Relaxed structures from a DFT study of Ca on Al's site next to Ti on Al's site in AlN (P63mc)

They can include metastable forms and reference structures, such as a clean host or a free molecule. Learned potentials proposed many of the starting structures, and made any amorphous part.

A periodic cell (Al148CaN150Ti, charge +1, net moment 1 μB), relaxed in HSE06:
300
Lattice="15.5237 0 0 -7.7618 13.4439 0 0 0 14.9044" pbc="T T T"
Al 0.015 1.804 0.014
Al 9.284 1.825 0.009
Al 12.437 1.824 0.018
Al -1.551 4.49 0.001
Al 1.555 4.481 0.003
Al 7.755 4.487 0.004
Al 10.864 4.491 0.002
Al -3.108 7.171 -0.001
Al -0.007 7.163 0
Al 3.101 7.157 0
Al 6.21 7.159 0.002
Al 9.313 7.17 0
Al 1.54 9.818 0.006
Al 4.657 9.809 0.043
Al 7.757 9.848 0.011
Al -4.66 9.856 0
Al -1.561 9.853 0
Al -3.113 12.549 0.003
Al -6.198 12.553 0.013
Al -0.042 12.554 0.006
Ti 3.09 12.553 -0.001
Al 6.253 12.57 0.077
N 0 1.795 1.904
N 3.104 1.793 1.894
N 6.208 1.792 1.893
N 9.31 1.798 1.899
N 12.421 1.793 1.908
N -1.553 4.482 1.896
N 1.552 4.479 1.897
N 4.656 4.48 1.893
N 7.759 4.481 1.899
N 10.866 4.482 1.897
N -3.106 7.17 1.896
N -0.003 7.168 1.896
N 3.102 7.166 1.898
N 6.21 7.167 1.899
N 9.314 7.171 1.896
N 4.656 9.837 1.931
N -4.659 9.859 1.895
N -1.555 9.858 1.896
N 1.551 9.857 1.901
N 7.758 9.863 1.907
N -6.208 12.548 1.904
N -3.108 12.549 1.897
N -0.007 12.548 1.898
N 3.085 12.559 1.926
N 6.233 12.562 1.948
Al 1.557 0.899 2.489
Al 4.656 0.898 2.484
Al 7.754 0.9 2.489
Al 10.859 0.93 2.512
Al 13.979 0.909 2.518
Al 0.001 3.592 2.487
Al 3.106 3.586 2.483
Al 6.207 3.586 2.483
Al 9.311 3.595 2.488
Al 12.42 3.597 2.49
Al -1.555 6.276 2.485
Al 1.55 6.271 2.483
Al 4.656 6.27 2.483
Al 7.762 6.273 2.485
Al 10.866 6.277 2.485
Al 3.099 8.95 2.502
Al -3.107 8.961 2.484
Al -0.008 8.956 2.486
Al 6.214 8.95 2.503
Al 9.316 8.96 2.485
Al -4.654 11.649 2.487
Al -1.562 11.648 2.487
Al 1.518 11.637 2.508
Al 4.675 11.637 2.483
Al 7.777 11.648 2.515
N 1.556 0.899 4.381
N 4.658 0.897 4.379
N 7.761 0.897 4.381
N 10.865 0.897 4.394
N 13.972 0.901 4.407
N 0 3.589 4.38
N 3.106 3.586 4.379
N 6.209 3.584 4.379
N 9.315 3.586 4.382
N 12.418 3.589 4.381
N -1.554 6.275 4.38
N 1.55 6.274 4.378
N 4.657 6.272 4.377
N 7.763 6.273 4.379
N 10.867 6.274 4.379
N -3.105 8.962 4.379
N -0.003 8.962 4.379
N 3.102 8.962 4.394
N 6.21 8.961 4.395
N 9.317 8.961 4.378
N -4.654 11.65 4.38
N -1.552 11.651 4.38
N 1.551 11.652 4.391
N 4.657 11.653 4.383
N 7.765 11.652 4.405
Al 0.01 1.801 4.969
Al 3.109 1.796 4.967
Al 6.208 1.795 4.969
Al 9.307 1.797 4.974
Al 12.416 1.803 4.974
Al -1.552 4.485 4.968
Al 1.555 4.484 4.965
Al 4.658 4.481 4.967
Al 7.76 4.482 4.967
Al 10.865 4.485 4.969
Al -3.105 7.171 4.967
Al -0.001 7.169 4.967
Al 3.105 7.164 4.967
Al 6.209 7.163 4.968
Al 9.315 7.169 4.967
Al -4.655 9.857 4.967
Al -1.554 9.858 4.968
Al 1.546 9.854 4.973
Al 4.656 9.859 4.976
Al 7.768 9.851 4.969
Al -3.103 12.549 4.967
Al 3.107 12.545 4.981
Al 6.207 12.546 4.982
Al -6.199 12.552 4.968
Al -0.006 12.551 4.973
N 0.012 1.801 6.86
N 3.11 1.795 6.863
N 6.211 1.793 6.865
N 9.311 1.795 6.865
N 12.414 1.803 6.862
N -1.552 4.484 6.864
N 1.556 4.483 6.86
N 4.659 4.481 6.863
N 7.761 4.48 6.861
N 10.866 4.484 6.864
N -3.105 7.171 6.864
N -0.001 7.17 6.862
N 3.106 7.164 6.858
N 6.209 7.163 6.859
N 9.315 7.169 6.862
N -4.655 9.858 6.863
N -1.553 9.859 6.863
N 1.546 9.858 6.86
N 4.657 9.865 6.881
N 7.77 9.851 6.857
N -3.101 12.55 6.861
N 3.11 12.545 6.885
N 6.207 12.547 6.896
N -6.196 12.554 6.859
N -0.002 12.551 6.864
Al 1.561 0.901 7.445
Al 4.66 0.897 7.449
Al 10.864 0.906 7.448
Al 13.975 0.922 7.419
Al 0.004 3.595 7.445
Al 3.107 3.588 7.449
Al 6.21 3.586 7.45
Al 9.313 3.589 7.449
Al -1.552 6.277 7.45
Al 1.552 6.275 7.448
Al 7.763 6.272 7.447
Al 10.867 6.276 7.45
Al -3.104 8.962 7.45
Al 3.095 8.954 7.438
Al 6.218 8.953 7.437
Al -4.647 11.65 7.445
Al -1.553 11.65 7.449
Al 1.543 11.646 7.448
Al 7.786 11.64 7.418
Al 7.76 0.898 7.453
Al 12.418 3.595 7.451
Al 4.657 6.272 7.451
Al -0.004 8.961 7.452
Al 9.32 8.958 7.45
Al 4.651 11.647 7.487
N 1.557 0.899 9.345
N 4.659 0.896 9.347
N 10.866 0.918 9.338
N 13.981 0.937 9.311
N 0.003 3.598 9.341
N 3.106 3.587 9.346
N 6.21 3.585 9.347
N 9.314 3.592 9.343
N -1.554 6.276 9.347
N 1.547 6.272 9.342
N 4.657 6.274 9.349
N 7.768 6.269 9.341
N 10.868 6.275 9.347
N 3.084 8.947 9.322
N 6.232 8.947 9.322
N -3.105 8.961 9.348
N -0.006 8.959 9.349
N 9.32 8.96 9.35
N -4.645 11.648 9.341
N -1.556 11.648 9.344
N 1.535 11.642 9.337
N 7.801 11.639 9.31
N 7.762 0.896 9.352
N 12.419 3.593 9.35
N 4.669 11.656 9.444
Al 6.276 12.586 9.781
Al 0.016 1.815 9.914
Al 3.112 1.797 9.931
Al 6.209 1.795 9.934
Al 9.305 1.807 9.931
Al 12.419 1.803 9.917
Al -1.551 4.488 9.93
Al 1.557 4.487 9.93
Al 4.659 4.481 9.934
Al 7.761 4.483 9.932
Al 10.863 4.487 9.93
Al -3.105 7.171 9.931
Al -0.001 7.168 9.932
Al 3.099 7.161 9.936
Al 6.216 7.158 9.932
Al 9.315 7.166 9.93
Al 4.656 9.78 9.917
Al -4.653 9.857 9.93
Al -1.555 9.857 9.932
Al 1.549 9.851 9.927
Al 7.765 9.851 9.918
Al -6.184 12.55 9.913
Al -3.1 12.548 9.929
Al -0.013 12.547 9.933
Al 3.049 12.578 9.935
N 6.596 12.773 11.687
N 0.037 1.834 11.819
N 3.113 1.797 11.83
N 6.205 1.796 11.832
N 9.282 1.842 11.831
N 12.421 1.791 11.831
N -1.554 4.482 11.832
N 1.555 4.478 11.828
N 4.658 4.473 11.831
N 7.76 4.48 11.829
N 10.864 4.487 11.832
N 3.078 7.119 11.832
N 6.235 7.114 11.829
N -3.108 7.169 11.83
N -0.007 7.165 11.832
N 9.316 7.167 11.831
N 4.656 9.586 11.754
N -4.661 9.857 11.833
N -1.56 9.855 11.833
N 1.549 9.851 11.833
N 7.751 9.861 11.831
N -0.054 12.549 11.833
N -6.156 12.56 11.818
N -3.106 12.551 11.828
N 2.896 12.67 11.792
Ca 4.775 11.678 12.274
Al 1.574 0.909 12.417
Al 4.66 0.898 12.415
Al 7.752 0.9 12.409
Al 10.816 0.946 12.383
Al 14.013 1.032 12.446
Al 0.011 3.618 12.421
Al 3.108 3.588 12.416
Al 6.209 3.586 12.415
Al 9.303 3.609 12.42
Al 12.412 3.603 12.415
Al -1.558 6.278 12.416
Al 1.538 6.26 12.421
Al 4.655 6.264 12.41
Al 7.773 6.255 12.422
Al 10.868 6.278 12.417
Al 3.093 8.905 12.409
Al 6.212 8.888 12.412
Al -3.108 8.957 12.417
Al -0.008 8.956 12.414
Al 9.317 8.95 12.416
Al -4.625 11.644 12.42
Al -1.574 11.644 12.419
Al 7.901 11.617 12.445
Al 1.494 11.653 12.379
N 1.551 0.895 14.316
N 4.656 0.894 14.315
N 7.763 0.895 14.316
N 10.868 0.942 14.316
N 13.973 0.899 14.322
N -0.002 3.586 14.318
N 3.103 3.584 14.315
N 6.21 3.585 14.316
N 9.311 3.599 14.32
N 12.42 3.593 14.315
N -1.558 6.274 14.314
N 1.544 6.269 14.321
N 4.656 6.272 14.315
N 7.765 6.273 14.32
N 10.865 6.277 14.316
N -3.111 8.961 14.315
N -0.011 8.954 14.315
N 3.1 8.955 14.321
N 6.21 8.956 14.319
N 9.308 8.965 14.315
N -4.662 11.65 14.316
N -1.569 11.645 14.319
N 1.514 11.626 14.315
N 7.761 11.653 14.32
N 4.67 11.656 14.544
Al 3.108 1.796 14.903
Al 6.203 1.796 14.901
Al 4.656 4.48 14.9

A periodic cell (Al148CaN150Ti), relaxed in HSE06:
300
Lattice="15.5237 0 0 -7.7618 13.4439 0 0 0 14.9044" pbc="T T T"
Al 3.103 1.793 -0.001
Al 12.42 1.79 -0.001
Al 1.551 4.48 -0.001
Al 7.756 4.47 0.028
Al 10.874 4.471 0.018
Al -3.09 7.172 0.017
Al 6.196 7.171 0.028
Al -4.649 9.872 0.017
Al 1.551 9.861 -0.001
Al 7.756 9.872 0.018
Al 0 12.547 -0.001
Al 3.103 12.547 -0.001
Al 6.207 12.551 -0.001
N 0 1.793 1.896
N 3.103 1.793 1.896
N 6.208 1.789 1.895
N 9.314 1.787 1.893
N 12.419 1.79 1.895
N -1.55 4.48 1.894
N 1.551 4.481 1.896
N 4.653 4.479 1.895
N 7.759 4.475 1.928
N 10.869 4.472 1.912
N -3.096 7.174 1.911
N 0.002 7.172 1.895
N 3.101 7.172 1.895
N 6.202 7.172 1.928
N 9.312 7.17 1.891
N -4.65 9.866 1.911
N -1.548 9.862 1.893
N 1.552 9.86 1.896
N 4.651 9.862 1.893
N 7.754 9.866 1.912
N -3.102 12.549 1.895
N 0 12.547 1.896
N 3.103 12.547 1.895
N 6.206 12.55 1.895
N -6.21 12.551 1.894
Al 1.551 0.897 2.483
Al 4.654 0.895 2.48
Al 7.761 0.893 2.48
Al 10.868 0.894 2.48
Al 13.971 0.897 2.481
Al -0.001 3.584 2.483
Al 3.1 3.583 2.482
Al 6.198 3.577 2.48
Al 9.32 3.573 2.48
Al 12.426 3.58 2.482
Al -1.546 6.271 2.481
Al 1.549 6.273 2.48
Al 4.644 6.269 2.48
Al 7.769 6.279 2.482
Al 10.866 6.276 2.47
Al -3.097 8.968 2.482
Al 0 8.964 2.481
Al 3.101 8.965 2.48
Al 6.201 8.975 2.48
Al 9.316 8.962 2.47
Al -4.657 11.659 2.481
Al -1.552 11.652 2.481
Al 1.552 11.652 2.482
Al 4.655 11.654 2.48
Al 7.761 11.661 2.482
N 1.55 0.898 4.38
N 4.653 0.895 4.376
N 7.761 0.894 4.379
N 10.867 0.894 4.377
N 13.972 0.897 4.377
N 0 3.584 4.38
N 3.1 3.583 4.381
N 6.195 3.576 4.375
N 9.318 3.571 4.372
N 12.427 3.58 4.375
N -1.544 6.268 4.373
N 1.549 6.272 4.376
N 4.641 6.266 4.375
N 7.764 6.275 4.422
N 10.869 6.274 4.38
N -3.097 8.968 4.37
N 0 8.963 4.378
N 3.102 8.963 4.379
N 6.199 8.974 4.372
N 9.315 8.965 4.38
N -4.658 11.662 4.373
N -1.552 11.652 4.378
N 1.552 11.652 4.38
N 4.655 11.654 4.377
N 7.761 11.662 4.375
Al 7.76 4.448 4.912
Al 10.873 4.471 4.947
Al -3.09 7.176 4.948
Al 6.179 7.186 4.912
Al -4.645 9.87 4.948
Al 7.756 9.87 4.947
Al -0.002 1.792 4.967
Al 3.102 1.79 4.966
Al 6.204 1.781 4.963
Al 9.316 1.781 4.965
Al 12.42 1.79 4.964
Al -1.551 4.481 4.968
Al 1.548 4.481 4.966
Al 4.648 4.476 4.964
Al 0 7.171 4.964
Al 3.092 7.172 4.962
Al 9.337 7.184 4.965
Al -1.55 9.861 4.968
Al 1.549 9.86 4.966
Al 4.648 9.867 4.965
Al -3.105 12.548 4.964
Al -0.001 12.545 4.966
Al 3.103 12.548 4.965
Al -6.21 12.55 4.968
Al 6.207 12.551 4.964
N 7.753 4.403 6.82
N 10.868 4.455 6.832
N -3.072 7.183 6.83
N 6.136 7.202 6.82
N -4.63 9.881 6.83
N 7.739 9.874 6.832
N -0.002 1.792 6.864
N 3.104 1.791 6.864
N 6.203 1.774 6.858
N 9.316 1.776 6.864
N 12.418 1.785 6.859
N -1.553 4.482 6.866
N 1.55 4.482 6.864
N 4.653 4.479 6.866
N 0.004 7.175 6.858
N 3.085 7.175 6.858
N 9.349 7.191 6.915
N -1.547 9.863 6.865
N 1.55 9.861 6.864
N 4.642 9.87 6.864
N -6.21 12.548 6.866
N -3.099 12.55 6.858
N 0 12.545 6.864
N 3.101 12.546 6.863
N 6.202 12.552 6.859
Al 9.342 3.556 7.448
Ti 7.704 6.241 7.355
Al 10.953 6.238 7.441
Al -3.102 8.965 7.446
Al 6.197 9.002 7.448
Al 9.326 9.056 7.44
Al 1.549 0.896 7.454
Al 4.651 0.887 7.453
Al 7.76 0.887 7.452
Al 10.872 0.889 7.452
Al 13.97 0.896 7.452
Al 6.176 3.544 7.459
Al -0.002 3.583 7.454
Al 3.093 3.579 7.454
Al 12.426 3.574 7.454
Al -1.541 6.277 7.455
Al 1.541 6.274 7.453
Al 4.604 6.266 7.459
Al -0.001 8.963 7.452
Al 3.096 8.966 7.452
Al -4.649 11.661 7.455
Al -1.553 11.651 7.452
Al 1.55 11.651 7.45
Al 4.653 11.66 7.452
Al 7.755 11.664 7.454
N 7.486 6.115 9.176
N 1.551 0.904 9.349
N 4.655 0.897 9.349
N 13.971 0.897 9.348
N 6.172 3.534 9.347
N 12.451 3.533 9.347
N 0.005 3.581 9.349
N 3.096 3.58 9.349
N 9.314 3.589 9.345
N 11.116 6.131 9.259
N -1.491 6.271 9.349
N 1.552 6.272 9.349
N 4.594 6.268 9.347
N -3.106 8.962 9.349
N 6.212 8.962 9.345
N 9.315 9.251 9.259
N -4.629 11.707 9.349
N 1.552 11.652 9.348
N 7.732 11.707 9.347
N 7.762 0.893 9.351
N 10.865 0.891 9.351
N 0.004 8.967 9.351
N 3.102 8.965 9.351
N -1.547 11.654 9.351
N 4.652 11.653 9.351
Al -0.002 1.792 9.935
Al 3.102 1.79 9.936
Al 6.2 1.766 9.946
Al 9.316 1.788 9.939
Al 12.426 1.773 9.943
Al 7.716 4.413 9.927
Al 10.921 4.448 9.932
Al -1.546 4.479 9.93
Al 1.548 4.481 9.936
Al 4.641 4.473 9.937
Al -3.048 7.149 9.931
Al 0.019 7.176 9.943
Al 3.076 7.176 9.946
Al 6.126 7.166 9.927
Ca 9.31 7.168 9.915
Al -4.647 9.919 9.931
Al -1.554 9.859 9.935
Al 1.551 9.864 9.938
Al 4.654 9.864 9.939
Al 7.76 9.924 9.932
Al 0.003 12.544 9.938
Al 3.1 12.546 9.939
Al -6.209 12.555 9.93
Al -3.091 12.562 9.943
Al 6.196 12.565 9.943
N -0.001 1.792 11.834
N 3.106 1.793 11.834
N 6.21 1.791 11.841
N 9.313 1.797 11.836
N 12.419 1.787 11.84
N -1.552 4.481 11.834
N 1.553 4.483 11.835
N 4.657 4.482 11.835
N 7.758 4.49 11.823
N 10.871 4.48 11.839
N -3.1 7.168 11.84
N 0.006 7.173 11.84
N 3.103 7.173 11.841
N 6.214 7.163 11.823
N -4.657 9.865 11.84
N -1.552 9.86 11.835
N 1.553 9.861 11.835
N 4.66 9.857 11.836
N 7.763 9.864 11.839
N -6.21 12.549 11.834
N 0.002 12.548 11.835
N 3.103 12.547 11.836
N -3.099 12.553 11.84
N 6.204 12.551 11.84
N 9.312 7.17 12.14
Al 1.551 0.896 12.418
Al 4.656 0.897 12.426
Al 7.763 0.895 12.422
Al 10.866 0.897 12.422
Al 13.972 0.897 12.425
Al -0.001 3.585 12.418
Al 3.102 3.584 12.42
Al 6.208 3.584 12.424
Al 9.316 3.594 12.421
Al 12.422 3.582 12.423
Al -1.549 6.274 12.422
Al 1.552 6.273 12.426
Al 4.655 6.274 12.424
Al -3.109 8.961 12.42
Al 0 8.965 12.421
Al 3.104 8.965 12.422
Al 6.218 8.961 12.421
Al -4.655 11.655 12.422
Al -1.551 11.651 12.421
Al 1.552 11.652 12.422
Al 4.656 11.652 12.422
Al 7.76 11.656 12.423
Al 7.751 6.268 12.494
Al 10.882 6.268 12.483
Al 9.316 8.98 12.483
N 1.552 0.899 14.316
N 4.656 0.899 14.32
N 7.762 0.895 14.318
N 10.866 0.896 14.318
N 13.972 0.897 14.32
N 0.001 3.584 14.316
N 3.104 3.585 14.317
N 6.208 3.581 14.323
N 9.311 3.589 14.326
N 12.423 3.579 14.321
N -1.544 6.273 14.321
N 1.553 6.272 14.32
N 4.653 6.276 14.323
N -3.105 8.963 14.324
N 0.002 8.964 14.318
N 3.103 8.964 14.318
N 6.21 8.958 14.326
N -4.654 11.66 14.321
N -1.551 11.653 14.318
N 1.552 11.652 14.318
N 4.656 11.652 14.318
N 7.758 11.658 14.321
N 7.725 6.253 14.382
N 10.901 6.255 14.377
N 9.314 9.003 14.377
Al 0.001 1.793 14.903
Al 6.208 1.788 14.903
Al 9.314 1.791 14.901
Al -1.55 4.481 14.902
Al 4.654 4.48 14.902
Al 0.003 7.172 14.903
Al 3.1 7.172 14.903
Al 9.316 7.172 14.856
Al -1.551 9.86 14.901
Al 4.655 9.86 14.901
Al -6.21 12.551 14.902
Al -3.102 12.55 14.903

A periodic cell (Al148CaN150Ti, charge -1, net moment 1 μB), relaxed in HSE06:
300
Lattice="15.5237 0 0 -7.7618 13.4439 0 0 0 14.9044" pbc="T T T"
Al 3.104 1.798 0.001
Al -1.537 4.503 0.004
Al 1.556 4.48 0.001
Al 4.652 4.48 0.001
Al 7.745 4.503 0.004
Al -0.008 7.149 0.006
Al 6.216 7.149 0.005
Al 3.104 7.173 -0.001
Al -6.187 12.554 0.006
Al -3.129 12.554 0.006
N 0.026 1.797 1.896
N 3.104 1.797 1.899
N 6.183 1.797 1.896
N 9.204 1.875 1.859
N 12.528 1.874 1.858
N -1.531 4.51 1.902
N 1.557 4.484 1.9
N 4.651 4.484 1.9
N 7.74 4.51 1.902
N 10.866 4.487 1.898
N -3.104 7.174 1.9
N 0.001 7.166 1.904
N 3.104 7.169 1.9
N 6.207 7.166 1.904
N 9.312 7.174 1.9
N 1.537 9.837 1.9
N 4.671 9.837 1.9
N -4.658 9.862 1.899
N -1.555 9.859 1.899
N 7.764 9.859 1.899
N -0.009 12.549 1.903
N 6.217 12.549 1.903
N -6.202 12.552 1.906
N -3.114 12.552 1.906
N 3.104 12.454 2.18
Ti 10.866 0.894 2.441
Al 1.561 0.898 2.487
Al 4.648 0.898 2.487
Al 7.736 0.906 2.48
Al 13.995 0.906 2.48
Al 0.004 3.588 2.482
Al 3.104 3.586 2.485
Al 6.204 3.588 2.482
Al 9.289 3.618 2.487
Al 12.443 3.618 2.487
Al -1.55 6.285 2.491
Al 1.554 6.275 2.485
Al 4.655 6.275 2.485
Al 7.758 6.285 2.491
Al 10.866 6.278 2.481
Al -3.107 8.965 2.482
Al -0.008 8.954 2.487
Al 3.104 8.967 2.481
Al 6.216 8.954 2.487
Al 9.315 8.965 2.482
Al 1.513 11.612 2.544
Al 4.696 11.612 2.544
Al -4.658 11.651 2.49
Al -1.56 11.653 2.486
Al 7.768 11.653 2.486
N 1.555 0.897 4.385
N 4.653 0.897 4.385
N 7.755 0.895 4.385
N 13.977 0.894 4.385
N 0.001 3.586 4.382
N 3.104 3.585 4.384
N 6.207 3.586 4.382
N 9.31 3.591 4.387
N 12.422 3.591 4.387
N -1.555 6.275 4.388
N 1.551 6.272 4.383
N 4.657 6.272 4.383
N 7.763 6.275 4.388
N 10.866 6.275 4.381
N -3.108 8.962 4.381
N -0.008 8.953 4.388
N 3.104 8.962 4.389
N 6.216 8.953 4.388
N 9.316 8.962 4.381
N -4.658 11.649 4.386
N 1.514 11.623 4.436
N 4.694 11.623 4.436
N -1.562 11.65 4.386
N 7.77 11.65 4.386
N 10.866 0.906 4.495
Al 3.104 12.531 4.94
Al 0.002 1.793 4.968
Al 3.104 1.794 4.971
Al 6.206 1.793 4.968
Al 9.307 1.793 4.984
Al 12.425 1.793 4.984
Al -1.551 4.482 4.97
Al 1.552 4.481 4.968
Al 4.656 4.481 4.968
Al 7.759 4.482 4.97
Al 10.866 4.48 4.968
Al -3.107 7.171 4.969
Al -0.002 7.166 4.971
Al 3.104 7.168 4.966
Al 6.21 7.166 4.971
Al 9.315 7.171 4.969
Al 1.544 9.843 4.99
Al 4.664 9.843 4.99
Al -4.658 9.858 4.969
Al -1.556 9.858 4.968
Al 7.764 9.858 4.968
Al -6.207 12.548 4.969
Al -3.109 12.548 4.969
Al -0.012 12.547 4.987
Al 6.22 12.547 4.987
N 0.005 1.795 6.864
N 3.104 1.794 6.867
N 6.203 1.795 6.864
N 9.303 1.799 6.884
N 12.429 1.799 6.884
N -1.55 4.483 6.867
N 1.553 4.481 6.865
N 4.655 4.481 6.865
N 7.758 4.483 6.867
N 10.866 4.484 6.865
N -3.106 7.171 6.866
N -0.001 7.166 6.866
N 3.104 7.163 6.863
N 6.209 7.166 6.866
N 9.315 7.171 6.866
N 1.549 9.847 6.883
N 4.659 9.847 6.883
N -4.658 9.858 6.866
N -1.556 9.857 6.864
N 7.764 9.857 6.864
N -6.207 12.548 6.865
N -3.108 12.548 6.865
N -0.007 12.549 6.882
N 3.104 12.533 6.864
N 6.216 12.549 6.882
Al 10.866 0.886 7.435
Al 1.553 0.896 7.452
Al 4.655 0.896 7.452
Al 7.755 0.9 7.455
Al 13.977 0.9 7.455
Al 0.001 3.585 7.451
Al 3.104 3.585 7.453
Al 6.207 3.585 7.451
Al 9.312 3.588 7.454
Al 12.419 3.588 7.454
Al -1.554 6.274 7.451
Al 1.552 6.272 7.452
Al 4.656 6.272 7.452
Al 7.762 6.274 7.451
Al 10.866 6.274 7.452
Al -3.106 8.962 7.454
Al -0.007 8.958 7.454
Al 3.104 8.953 7.454
Al 6.215 8.958 7.454
Al 9.315 8.962 7.454
Al -1.558 11.649 7.452
Al 7.766 11.649 7.452
Al -4.658 11.651 7.452
Al 1.557 11.651 7.454
Al 4.652 11.651 7.454
N 1.553 0.897 9.347
N 4.655 0.897 9.347
N 7.753 0.901 9.343
N 13.979 0.901 9.343
N 0.002 3.586 9.346
N 3.104 3.585 9.349
N 6.206 3.586 9.346
N 9.313 3.593 9.346
N 12.418 3.592 9.346
N -1.554 6.275 9.346
N 1.552 6.272 9.348
N 4.656 6.272 9.348
N 7.763 6.275 9.346
N 10.866 6.277 9.348
N -0.009 8.958 9.344
N 3.104 8.951 9.34
N 6.218 8.958 9.344
N -4.658 11.65 9.347
N -1.562 11.646 9.343
N 7.77 11.646 9.343
N 10.866 0.89 9.35
N -3.107 8.962 9.35
N 9.315 8.962 9.35
N 1.555 11.652 9.359
N 4.653 11.652 9.359
Al 0.002 1.794 9.937
Al 3.104 1.793 9.936
Al 6.206 1.794 9.937
Al 9.31 1.795 9.923
Al 12.421 1.795 9.923
Al -1.551 4.483 9.933
Al 1.552 4.482 9.937
Al 4.656 4.482 9.937
Al 7.759 4.483 9.933
Al 10.866 4.484 9.935
Al -3.105 7.17 9.937
Al -0.002 7.168 9.935
Al 3.104 7.167 9.939
Al 6.21 7.168 9.935
Al 9.314 7.17 9.937
Al 1.551 9.848 9.921
Al 4.657 9.848 9.921
Al -4.658 9.859 9.938
Al -1.554 9.859 9.939
Al 7.762 9.859 9.939
Al -6.208 12.548 9.935
Al -3.107 12.548 9.935
Al -0.01 12.55 9.919
Al 6.218 12.55 9.919
Al 3.104 12.549 9.975
N 0.008 1.798 11.831
N 3.104 1.795 11.831
N 6.201 1.798 11.831
N 9.295 1.808 11.811
N 12.437 1.808 11.811
N -1.544 4.488 11.824
N 1.554 4.481 11.833
N 4.655 4.481 11.833
N 7.752 4.488 11.824
N 10.866 4.487 11.828
N -3.105 7.171 11.833
N -0.001 7.163 11.827
N 3.104 7.163 11.835
N 6.209 7.163 11.827
N 9.313 7.171 11.833
N 1.549 9.827 11.8
N 4.66 9.827 11.8
N -4.658 9.86 11.834
N -1.554 9.859 11.835
N 7.763 9.859 11.835
N -6.203 12.551 11.828
N -3.112 12.551 11.828
N -0.03 12.558 11.797
N 6.238 12.558 11.797
N 3.104 12.549 11.907
Al 1.554 0.896 12.419
Al 4.654 0.896 12.419
Al 7.757 0.894 12.407
Al 13.975 0.894 12.407
Al 10.866 0.957 12.427
Al 0 3.587 12.42
Al 3.104 3.586 12.419
Al 6.208 3.587 12.42
Al 9.307 3.597 12.413
Al 12.425 3.597 12.413
Al -1.552 6.275 12.419
Al 1.551 6.273 12.421
Al 4.657 6.274 12.421
Al 7.76 6.275 12.419
Al 10.866 6.276 12.423
Al -3.106 8.963 12.423
Al -0.003 8.954 12.422
Al 3.104 8.964 12.414
Al 6.211 8.954 12.422
Al 9.314 8.963 12.423
Al 1.492 11.617 12.397
Al 4.716 11.617 12.397
Al -4.658 11.653 12.421
Al -1.561 11.654 12.424
Al 7.77 11.654 12.424
N 1.276 11.491 14.216
N 4.932 11.491 14.216
N 1.56 0.9 14.317
N 4.648 0.9 14.317
N 7.749 0.891 14.304
N 13.983 0.891 14.304
N 10.866 1.191 14.271
N 0.006 3.588 14.319
N 3.104 3.586 14.317
N 6.203 3.588 14.319
N 9.282 3.656 14.301
N 12.45 3.656 14.301
N -1.554 6.278 14.314
N 1.553 6.269 14.32
N 4.655 6.269 14.32
N 7.762 6.278 14.314
N 10.866 6.285 14.318
N -0.04 8.904 14.315
N 6.248 8.904 14.315
N -3.113 8.96 14.319
N 3.104 8.966 14.319
N 9.321 8.96 14.319
N -1.622 11.649 14.318
N 7.831 11.649 14.318
N -4.658 11.651 14.318
Ca 3.104 12.51 14.827
Al 0.004 1.792 14.901
Al 6.204 1.792 14.901
Al 9.277 1.869 14.875
Al 12.455 1.869 14.875
Al 10.866 4.488 14.894
Al -3.104 7.171 14.902
Al 9.313 7.171 14.902
Al 1.496 9.816 14.893
Al 4.712 9.816 14.893
Al -4.658 9.861 14.903
Al -1.559 9.856 14.897
Al 7.768 9.856 14.897
Al -0.06 12.524 14.892
Al 6.269 12.524 14.892
